Computed values

At the r2SCAN meta-GGA level, ZrRhP (No. 62) shows an elastic shear modulus of 109 GPa, a Young's modulus of 278 GPa, a transverse contraction ratio of 0.28, a ρ_calc of 8.15 g/cm3, a bulk modulus of 210 GPa and a Ranganathan–Ostoja-Starzewski anisotropy index of 0.16.